1. Y4RuAu3 (space group P4/mmm): r²SCAN CIE 1976 lightness 76, CIELAB a* (+ red, − green) -6, b* coordinate in CIELAB colour space 17, C* 18